pre-reaction complex of the gas-phase ligand exchange Rh(CH3)2Cl + Al(CH3)3 → Rh(CH3)3 + Al(CH3)2Cl, S = 0 / ωB97X-D3(BJ) / S_rel (298 K, 1 bar, separated reactants as zero): -203.4 J/(mol K) / Rh–Al bond length (additional bond between the reactants): 2.53 Å / Mayer bond index of the additional Rh–Al bond joining the two reactants: 0.21 / Rh–C bond length (additional bond between the reactants): 2.57 Å / Mayer bond index of the additional Rh–C bond joining the two reactants: 0.20 / overall charge on the first reactant's atoms by Hirshfeld (stockholder) partitioning: 0.15 e
InMe3 adsorbed on bare Re(0001), coverage 0.95 per nm², reacted: split into InCH3 (on Re) and 2 × CH3 (on Re), 2 In-C bonds opened / rev-vdW-DF2 (remark: the same calculation in r2SCAN+rVV10 missed its lab check) / reactive adsorption energy from the gas (negative if exothermic): -3.74 eV
gas-phase dissociation WO2(OtBu)2⁺ → WO(OtBu)2 + O⁺ / ωB97M-V//ωB97X-D3(BJ) (remark: not checked against measurements) / fragmentation energy at 0 K: 10.98 eV
second transition state in the aqueous cleavage of the Si-C bond of Si(OSiH3)2(OH)-CH3 (a cluster model of a low-k organosilicate) by water (helped by NH3), 3 further explicit waters, etchant at 1 mol/L, associative path; at this point: Si-C breaks and H transfer / ωB97M-V/SMD//B3LYP-D4 / Si-C Wiberg bond order (bond to the leaving group): 0.23 / q_IAO(central Si): 1.86 e / q_IAO(leaving C): -1.01 e
hydroxylated α-Al2O3(0001), with 15.3 bridging OH per nm², C atom (in C6H14O3V; bonded to H, O and 2 C; one of 2 alike) of the adsorbed product of the step O-H* + VO(OiPr)3 → O-VO(OiPr)2* + iPrOH, coverage 0.73 per nm² / PBEsol ΔSCF on r2SCAN+rVV10 geometries (remark: its lab check passed, but had no case like this; the product may have lower forms) / binding energy E_b of the carbon 1s level with respect to the vacuum level of the surface without adsorbates (calibrated to one measured line): 291.21 eV
4H-SiC, Si-site Sc next to Si-site Sc, 4H polytype, charge -1, spin 1/2, on the quasi-cubic site of Si and the quasi-cubic site of Si, about C1 symmetry, nucleus: Sc with 4 C at 2.09 to 2.13 Å, part of the defect, 2.12 Å from the atom with the most spin / HSE06 hybrid DFT / Voronoi spin population of the atom: 0.043 electrons / atomic s spin population ρ_s (PAW sphere): 0.002 electrons / p-projected spin magnetization within the atom's PAW sphere: 0.011 electrons / integrated d spin density inside the atomic PAW sphere: 0.043 electrons
intact Si-Si bond near the interface of SiO2 atop strain-relaxed Si0.25Ge0.75(001), 0.7 Å into the Si0.25Ge0.75 from interface 2, total charge 0, reaction: Si-Si + H2O → Si-OH + H-Si / r2SCAN+rVV10 (remark: one path at one site in one model; the bonds that change differ from those named; the reactants have a lower arrangement; not checked against measurements) / relative energy of the initial state (zero: separated neutral site and H2O gas molecule): -0.18 eV
amorphous In-Zn oxide (In:Zn = 1:3), O atom (bonded to 1 In and 3 Zn at 1.93 to 2.18 Å), defect-free, quenched sample 7 / r2SCAN with semicore states (remark: such values missed their lab check; a learned potential made the glass) / ¹⁷O quadrupolar coupling constant C_Q: -1.43 MHz
Ru(C6H6)(chd) adsorbed on Al-terminated RuAl(100) precovered with 22.3 Ru per nm², 1.61 nm² cell, chd: 1,3-cyclohexadiene / rev-vdW-DF2 (remark: this method missed its lab check on clean surfaces; the surface itself rearranges; an adsorbate's ring lies on the surface, and has nearly left its metal; it may split as it lands; the search may have missed a lower arrangement of the layer; it binds differently on the clean surface) / adsorption energy relative to that on the clean surface (positive = destabilized): -6.22 eV
SiH(CH3)3* on I-precovered Mo(110), 5.3 I nm⁻², surface cell area 1.12 nm² / rev-vdW-DF2 / Bader net charge Q_ads: -0.03 e / Δφ on adsorption: 0.14 eV / highest-frequency harmonic mode of the adsorbate: 3013 cm^-1
amorphous Ga-Zn oxide (Ga:Zn = 1:1), Ga atom (neighbours O at 1.93, 1.94, 1.99 and 2.11 Å; H at 1.55 Å; nearest metal Ga at 2.83 Å; 1.55 Å from the defect) at interstitial H (charge -1; as H on metal; nearest metals Ga at 1.5 Å, Zn at 2.1 Å, Ga at 2.7 Å, Zn at 2.9 Å and Ga at 3.1 Å) / r2SCAN ΔSCF (remark: not checked against measurements; a learned potential made the glass; usually not the lowest form at this charge; without the cell's charged background, about 0.2 eV higher per unit of positive charge) / Ga 2p core-level binding energy shift relative to the Ga average in the defect-free film: -0.49 eV
amorphous mixed oxide of indium, gallium and zinc in the atomic proportions 3:1:1, In atom (neighbours O at 2.02, 2.08, 2.14 and 2.27 Å; nearest metal In at 3.11 Å; 3.53 Å from the defect) at an O vacancy (charge +2; the missing O was bonded to 2 In and 2 Zn; nearest metals In at 2.0 Å, In at 2.2 Å, Zn at 2.6 Å, Zn at 2.9 Å and Zn at 3.1 Å) / r2SCAN meta-GGA (remark: not checked against measurements; a learned potential made the glass; includes a lasting rearrangement of the glass; without the cell's charged background, about 0.2 eV higher per unit of positive charge; with the core hole its sign may differ) / initial-state In 1s core-level binding energy shift relative to the In average in the defect-free film: 1.10 eV / initial-state contribution to the In 1s binding energy shift, referenced to the same atom with no defect present: 0.67 eV
SiO2(0001) (α-quartz) with a surface hydroxyl density of 9.7 nm⁻² in the form of geminal silanols, etch step (*O)SiF3 + HF(g) + HF(g) → *OH + HF(g) + SiF4(g) (HF breaking the last Si-O back bond, with a second HF as the proton's relay; once the site has reacted with 1 HF), 1.44 nm² surface cell / rev-vdW-DF2//r2SCAN+rVV10 (remark: not checked against measurements; other bonds change too) / E_rxn, isolated reactants to isolated products: -0.38 eV / ΔE_rxn (separated reactants → adsorbed products, before desorption): -0.37 eV / E_des of both gaseous products: 0.00 eV
amorphous In-Ga oxide (In:Ga = 3:1), In atom (bonded to 4 O and 1 H; to 5 O without the defect; 1.97 Å from the defect) at an O vacancy holding one H (charge -1; as H on metal; the missing O was bonded to 3 In and 1 Ga; nearest metals In at 2.1 Å, In at 2.2 Å, Ga at 2.5 Å, In at 2.7 Å and In at 3.6 Å) / HSE06 on r2SCAN geometries (remark: such values missed their lab check, which had only other elements; a learned potential made the glass; it may ionize in a larger cell; metals trap two of the electrons, and in HSE06 such forms are almost never as stable as charge +1) / C_Q(¹¹⁵In): 264 MHz
baddeleyite-type HfO2, H interstitial next to an O-site vacancy, O site with Hf coordination number 3 and average bond distance 2.08 Å, supercell moment 0 μB for charge +1, 1 μB for charge 0 / HSE06 + one-dimensional multiphonon theory (remark: one charge is never the lowest (negative U); from an extrapolated curve; other routes probably dominate; such values missed their lab check badly, and real capture can be far faster) / direct multiphonon-emission cross section for conduction-band electron capture at 450 K, q = +1: 7.1e-15 cm²
Aurivillius-phase SrBi2Ta2O9 (Cmc21), Bi-site Be / r2SCAN with HSE06 band edges (remark: a further charge may be stable; this method missed its lab check) / most positive stable charge state: 3 e / lowest stable charge state q: -1 e
amorphous In-Ga-Zn oxide (In:Ga:Zn = 3:2:1), Ga atom (bonded to 4 O; 3.74 Å from the defect) at an O vacancy (charge +2; the missing O was bonded to 2 In and 1 Ga; nearest metals Ga at 2.1 Å, In at 2.4 Å, In at 2.4 Å, In at 3.5 Å and Ga at 3.7 Å) / LAK on r2SCAN geometries (remark: such values missed their lab check; a learned potential made the glass) / C_Q (e²qQ/h) of ⁷¹Ga: 4.7 MHz
HfZrO4 (Pc), Hf-site Si next to Hf-site Si, polar orthorhombic phase, Hf and Zr in alternate (001) planes, charge -1, spin 1/2, about C1 symmetry, nucleus: O with 2 Zr at 2.09 to 2.31 Å and 2 Hf at 2.18 to 2.27 Å, 3.91 Å from the atom with the most spin / HSE06 hybrid DFT (remark: this charge is never the stable one) / ¹⁷O HFC principal value A_ii (lowest in magnitude): -3.27 MHz / oxygen-17 hyperfine interaction tensor eigenvalue with the middle absolute value: -3.33 MHz / largest-magnitude principal value of the ¹⁷O hyperfine tensor: -7.06 MHz / core contribution to the ¹⁷O Fermi contact term: 0.76 MHz
amorphous Ga-Zn oxide (Ga:Zn = 2:1), O atom (neighbours Ga at 1.85 Å (which has 4 O), Ga at 1.86 Å (4 O), Ga at 1.98 Å (4 O)), defect-free, quenched sample 7 / HSE06 ΔSCF on r2SCAN geometries (remark: not checked against measurements; a learned potential made the glass) / O 1s core-level binding energy shift relative to the O average in the defect-free film: 0.63 eV
the reaction Ru(CO)5* → Ru(CO)4* + CO* on Ru(0001) precovered with 7.5 H per nm², 1.59 nm² cell / rev-vdW-DF2 (remark: this method missed its lab check on clean surfaces' barriers) / E_TS relative to the gas-phase reactant: -4.15 eV / coverage-induced shift of the transition-state energy from its clean-surface value, both relative to the gas phase: 0.36 eV
RuSi (Pm-3m), triaxial tension, σ_1 = σ_2 = σ_3 / r2SCAN meta-GGA (remark: not checked against measurements; approximate; only a few wavevectors were tested) / σ_true at first loss of stability (by phonon softening): 31.7 GPa / mean linear engineering strain at the first instability: 5.9 %
zinc-blende GaP (F-43m), Cd on Ga's site next to O on P's site, in its lowest form at each charge / HSE06 hybrid DFT (remark: not checked against measurements) / hydrostatic strain-induced shift in formation energy for charge state q = 0 at ΔV/V = -1.5%: -71 meV / hydrostatic strain-induced shift in formation energy for charge state q = 0 at ΔV/V = +1.5%: 60 meV / change in defect formation energy at -2% biaxial strain in the (001) plane, most favorable orientation, charge state 0: -130 meV / change in defect formation energy at +2% biaxial strain in the (001) plane, most favorable orientation, charge state 0: 70 meV / formation enthalpy change of the defect in charge state 0 with uniaxial loading along [110] to -1% strain, preferred orientation: -38 meV / formation enthalpy change of the defect in charge state 0 with uniaxial loading along [110] to +1% strain, preferred orientation: 10 meV
monoclinic ZrO2, Zr-site Si next to Zr-site Mg, lowest-energy configuration for each charge state / HSE06 hybrid DFT (remark: not checked against measurements) / ΔE_f (q = -2, E_F = E_VBM) at a hydrostatic volume change ΔV/V_0 = -1.5%: 39 meV / ΔE_f (q = -2, E_F = E_VBM) at a hydrostatic volume change ΔV/V_0 = +1.5%: -14 meV / formation energy at -2% (001) biaxial strain relative to the unstrained crystal, charge state -2, Fermi level at the valence band maximum: -203 meV / formation energy at +2% (001) biaxial strain relative to the unstrained crystal, charge state -2, Fermi level at the valence band maximum: 76 meV / strain-induced shift in formation energy for charge state q = -2 with E_F at the valence band maximum, uniaxial stress along [100], ε = -1%: 30 meV / strain-induced shift in formation energy for charge state q = -2 with E_F at the valence band maximum, uniaxial stress along [100], ε = +1%: -28 meV
V_O–2H complex near the interface of a-ZrO2 on a-SiO2, within non-crystalline ZrO2, 0.3 Å from interface no. 1 / HSE06 hybrid DFT (remark: one site in one model; the passivant doesn't stay bonded at the defect; the defect moves or rebonds away from this site) / total spin magnetization in charge state +3: 1 μ_B / highest Hirshfeld atomic spin density, on Zr, q = +3: 0.48 μ_B
am-InGaZnO4 with a surface OH concentration of 6.9 per nm², surface O atom (bonded to Ga, and to Mo of the adsorbate; 0.6 Å below the adsorbate-free surface's top heavy atom) beside the adsorbed product of the step O-MoF5* + H2O → O-MoF4(OH)* + HF (earlier: MoF6 binds at O-H and loses F as HF), adsorbed at a surface density of 0.86 × 10¹⁴ per cm² / HSE06 ΔSCF on r2SCAN+rVV10 geometries (remark: its lab check passed, but had no case like this; one small patch, and a learned potential made the glass; the surface is metastable, as it has a lower form; the product may have lower forms; less sure, as electrons probably drifted into a level that the hole pulls down) / binding energy E_b of the oxygen 1s level with respect to the vacuum level of the surface without adsorbates (calibrated to one measured line): 536.67 eV / E_B(O 1s) − E_B(substrate O 1s): 2.13 eV
Nb_Ga-doped α-Ga2O3 (R-3c) at 6.25% Ga-site occupancy (2.6×10^21 cm^-3), without spin-orbit coupling, periodic arrangement of neutral dopant atoms, undoped bulk r2SCAN cell dimensions / HSE06 on r2SCAN geometries (remark: not checked against measurements) / niobium character of the conduction band edge: 0.7 % / difference in conduction band edge energy between spin channels (minority minus majority): 0.037 eV
regular Al-O bond near the Al2O3/4H-SiC(0001) interface, 1.3 Å into the amorphous Al2O3 from interface 1, the Si face, (0001), of 4H-SiC against Al2O3, total charge 0, reaction: Al-O + H2 → Al-H + H-O / HISS (remark: one path at one site in one model; the bonds that change differ from those named; not checked against measurements) / ΔE‡ (forward): 1.38 eV / backward barrier: 0.50 eV / energy change of the reaction (products minus reactants): 0.88 eV
In-Ga-O in the amorphous phase (In:Ga at. ratio 1:2), O atom (bonded to 1 In and 3 Ga at 1.88 to 2.30 Å), melt-quench model no. 4, without defects / LAK on r2SCAN geometries (remark: such values missed their lab check; a learned potential made the glass) / ¹⁷O quadrupolar coupling constant C_Q: 2.77 MHz
V2AlC (P63/mmc), vacancy-mediated migration of Ca, on the Al sublattice, in a pair with one Al vacancy / r2SCAN meta-GGA (remark: not checked against measurements; an upper bound; activation energies built on it missed their lab check) / in-plane migration barrier, (001) plane: 0.75 eV / highest saddle-point energy for solute jumps, relative to the most stable solute–vacancy pair: 0.08 eV
parallel-aligned GaS homobilayer halfway along the AbbA BccB to AbbA CaaC switching pathway, anion sites in capitals, lowest plane first, at a biaxial strain of -4% / r2SCAN+rVV10 (remark: not checked against measurements) / sliding energy measured from the AbbA BccB registry: 10.57 meV per unit cell / distance from the top atomic plane of the lower layer to the bottom atomic plane of the upper layer: 3.332 Å
the aqueous cleavage of the Ge-O bond of Ge(OH)3-OGe(OH)3 (a cluster model of GeO2) by acid hydrolysis with H3O⁺, 6 further explicit waters, etchant at 1 mol/L, associative path / B3LYP-D4/C-PCM (remark: this method missed its lab check; probably too high, as the hydronium must stay beside the bond) / Gibbs energy change at 25 °C on going from the structure at the foot of the ωB97M-V barrier to the one at its top: 33.4 kJ/mol
ScI3 on Al/Sc-terminated Al3Sc(111) with 5.2 preadsorbed I atoms/nm², surface cell area 1.16 nm² / optB88-vdW//rev-vdW-DF2 (remark: the same calculation in rev-vdW-DF2 missed its lab check on clean surfaces; an adsorbed state may be short-lived) / E_ads (negative if bound): -0.84 eV / adsorption energy relative to that on the clean surface (positive = destabilized): 2.81 eV